Q: What does PBEsol give for the band of the bend of OH bonded to Si (mixed with the Si-O stretch of OH bonded to Si; the lower in wavenumber of 2 such; 2 modes per cell) at the reacting site after the step O-H* + (O)2Hf(C5H5)(NMe2)* → (O)3Hf(C5H5)* + HNMe2 (earlier: HfCp(NMe2)3 binds at O-H and loses NMe2 as HNMe2, then the grafted group loses NMe2 as HNMe2 to another O-H) on a-SiO2 surface at a coverage of 4.1 OH/nm² (cell area 1.5 nm²) (remark: not checked against measurements; one small patch, and a learned potential made the glass; the product may have lower forms; rough, from few k-points)?
A: The infrared intensity (per cell, summed over both in-plane directions) is 530 km/mol.

Task: estimate the r2SCAN+rVV10 result for the band of the antisymmetric stretch of H bonded to two Si (one mode per cell) at the reacting site after the step Cl* + H* → HCl(g) (with both atoms from the first of two neighbouring top atoms that aren't dimerised (SiH-Cl and SiH-H); each site atom also has an outer H) on Si(001)-(2×1):H surface (termination intact outside the sites involved) (cell area 2.4 nm²) (remark: not checked against measurements; the product may have lower forms).
Answer: infrared intensity (per cell, field normal to the surface) 7.1 km/mol